DFT results

Crystal; Space group; observed; Functional; Result
monoclinic Ba₄SrU₃O₁₂; #5; -; r2SCAN+U; "closest U–O contact distance 2.06 Å; closest Sr–O contact distance 2.42 Å; closest Ba–O contact distance 2.66 Å"
MnCuAu4; P4/mmm; -; r²SCAN; "electric field gradient Vzz at Mn 0.88 ×10²¹ V/m²; electric field gradient asymmetry η at the manganese nucleus 0.00; magnitude of the Mn quadrupole coupling constant 7.04 MHz; highest NQR transition frequency for Mn 2.11 MHz; electric field gradient Vzz at Cu 0.19 ×10²¹ V/m²; electric field gradient asymmetry η at the copper nucleus 0.00"
monoclinic Ti₄Rh₃Pt₂; #12; -; r²SCAN; bulk resistivity times mean free path along the axis where the product is largest 33.1 ×10⁻¹⁶ Ω m²
cotunnite-type SnCl2; Pnma; bulk modulus 31 GPa; r2SCAN+rVV10; bulk modulus B0 21 GPa
Y2Pt4AuGe3; P-4m2; -; r²SCAN; mean atomic volume 18.6 Å3/atom
orthorhombic Ca₆Pd₂Ga; #71; -; r²SCAN; "number of electrons in occupied 4d states per Pd atom 9.7; centroid of the occupied Pd 4d PDOS (EF = 0) -3.03 eV; number of electrons in occupied 4s states per Ga atom 1.7; centroid of the occupied Ga 4s PDOS (EF = 0) -5.63 eV; number of electrons in occupied 4p states per Ga atom 3.4; centroid of the occupied Ga 4p PDOS (EF = 0) -1.19 eV"
tetragonal Mo₈Fe; #139; -; r²SCAN; maximum sphere-projected spin moment 2.93 μ_B
monoclinic CaPdSn₄; #11; -; r²SCAN; "unscreened free-carrier plasma energy ħω_p 4.54 eV; minimum unscreened ħω_p over polarizations 4.07 eV; first (lowest) plasmon energy 13.31 eV; plasmonic FOM (−Re ε/Im ε) at 633 nm 0.70; opaque-surface solar absorptance α_sol 28 %; visible transmittance T_vis at a film thickness of 10 nm 19 %"
Na6IrO6; R-3; -; r²SCAN; "elastic stiffness C11 115 GPa; elastic stiffness C12 30.0 GPa; elastic stiffness C13 34.6 GPa; elastic stiffness C33 47.8 GPa; elastic stiffness C44 46.0 GPa; elastic stiffness C14 8.4 GPa"
Sr3YPd8; R3m; -; r²SCAN; "plasma energy ħω_p 3.07 eV; square root of the mean-square Fermi velocity 3.55 ×10⁵ m/s; ρλ 21.2 ×10⁻¹⁶ Ω m²; minimum plasma frequency 2.88 eV; largest principal plasma frequency 3.15 eV; ρλ product along the best axis 20.4 ×10⁻¹⁶ Ω m²"
hcp Xe; P63/mmc; Xe (solid): Debye temperature 64 K (low temperature limit); r2SCAN+rVV10; "ratio of bulk to shear moduli (K/G) 1.51; P-wave velocity VP 1.44 km s⁻¹; S-wave velocity VS 0.86 km s⁻¹; mean acoustic wave velocity 0.95 km s⁻¹; Debye characteristic temperature 73 K; amorphous limit of the lattice thermal conductivity 0.12 W/m·K"
tetragonal Pd₄Cu₃Bi; #123; -; r²SCAN; "Re(ε) at 633 nm -7.6; absorptive part ε2 of the complex permittivity for 633 nm light 18"